TiHf2VO8 (C222); HSE12; largest on-site spin moment 0.880 Bohr magnetons
MoPbF$_{6}$ (P312, no. 149); PET-OMat-S (machine-learned potential); mean atomic volume 18.2 Å³ per atom
Fe4ZnGa3 (R-3m); DFT (PBEsol); mean atomic volume 11.7 Å³ per atom
Ga$_{2}$Rh$_{4}$CrAl (P4/mmm, no. 123), at p = 6 GPa; DFT (PBEsol); dilatation ΔV/V -2.580 %
Mn2GeCl6 (P-31m); rev-vdW-DF2; min. optical phonon freq. at Γ (imag. as negative) 45.92 cm⁻¹
Lu$_{2}$SbBi (R$\bar{3}$m, no. 166); PET-OMat-S (machine-learned potential); mean atomic volume 29.4 Å³ per atom
Al$_{2}$Co (I4/mmm, no. 139), constrained to the RuAl$_{2}$ lattice; hybrid DFT (HSE06); computed E$_{g}$ 0.00 eV
LaGaSn (P6/mmm); DFT (LDA); density of states within about 0.2 eV of the Fermi energy 0.376 states/eV per atom